Calculated properties

Formula, System, Theory, Remark, Result
H solute at the Σ19(116)[1-10] symmetric tilt GB in bcc Mo, "interstitial solute, 1.63×10¹⁴ atoms/cm²", LAK + Landauer transport, the same calculation in r2SCAN missed its lab check on pure metals' clean boundaries; may not be converged, excess specific resistance relative to the clean boundary -0.026 fΩ m²; ASR (area-specific resistance) 0.871 fΩ m²; R̄ 50.9 %; G/A (Landauer) 0.5845 ×10¹⁵ S/m²
Si substituting for Ru at the Σ9 (221)[1-10] symmetric tilt grain boundary in CsCl-type RuAl, 3.75 solute atoms per nm², r2SCAN + Landauer transport, this method missed its lab check on pure metals' clean boundaries; may not be converged, excess specific resistance relative to the clean boundary 1.12 fΩ m²; ASR (area-specific resistance) 1.97 fΩ m²; R̄ 73.1 %; G/A (Landauer) 0.3706 ×10¹⁵ S/m²
W at the Σ5 (310)[001] symmetric tilt grain boundary in fcc Cu, "on Cu sites, solute coverage 4.95 atoms/nm²", r2SCAN + Landauer transport, this method missed its lab check on pure metals' clean boundaries; may not be converged, excess specific resistance relative to the clean boundary 0.816 fΩ m²; ASR (area-specific resistance) 0.968 fΩ m²; R̄ 52.6 %; G/A (Landauer) 0.5429 ×10¹⁵ S/m²
Mn substitutionals on Si sites at the (011) TB in C54 TiSi2, "0.88 solute atoms per nm², axes named a < b < c", PBEsol + Landauer transport, the same calculation in r2SCAN missed its lab check on pure metals' clean boundaries; what a magnetic solute adds depends strongly on the functional; the functionals differ on the solute's moment; may not be converged, excess specific resistance relative to the clean boundary 0.278 fΩ m²; ASR (area-specific resistance) 1.06 fΩ m²; R̄ 39.3 %; G/A (Landauer) 0.3708 ×10¹⁵ S/m²
(21-31) twin boundary in hcp ruthenium containing nitrogen impurities, "interstitial solute, 1.07×10¹⁴ atoms/cm²", r2SCAN + Landauer transport, this method missed its lab check on pure metals' clean boundaries; may not be converged, excess specific resistance relative to the clean boundary 0.041 fΩ m²; ASR (area-specific resistance) 0.809 fΩ m²; R̄ 55.1 %; G/A (Landauer) 0.6814 ×10¹⁵ S/m²
"bcc W asymmetric Σ75 (3 -4 0)/(2 -11 10) GB, 52.2° misorientation, with interstitial O", "site ranked 61 of 117 by stability with a machine-learned interatomic potential (1 = most stable), 0.66 solute atoms/nm²", LAK + Landauer transport, the same calculation in r2SCAN missed its lab check on pure metals' clean boundaries, excess specific resistance relative to the clean boundary -0.052 fΩ m²; ASR (area-specific resistance) 1.95 fΩ m²; mean electron reflectance with the (3 -4 0) grain as the incident side 58.2 %; mean electron reflectance with the (2 -11 10) grain as the incident side 57.9 %; G/A (Landauer) 0.2972 ×10¹⁵ S/m²
Cl at the Σ5 (210)[001] symmetric tilt grain boundary in fcc Ir, "on Ir sites, solute coverage 6.05 atoms/nm²", PBEsol + Landauer transport, the same calculation in r2SCAN missed its lab check on pure metals' clean boundaries, excess specific resistance relative to the clean boundary 0.323 fΩ m²; ASR (area-specific resistance) 0.773 fΩ m²; R̄ 61.5 %; G/A (Landauer) 0.7951 ×10¹⁵ S/m²
Cl substituting for Al at the (211) twin boundary in θ-CuAl2, solute coverage 1.36 atoms/nm², r2SCAN + Landauer transport, this method missed its lab check on pure metals' clean boundaries; may include another fault beside the boundary; may not be converged, excess specific resistance relative to the clean boundary 0.077 fΩ m²; ASR (area-specific resistance) 0.991 fΩ m²; R̄ 48.5 %; G/A (Landauer) 0.4899 ×10¹⁵ S/m²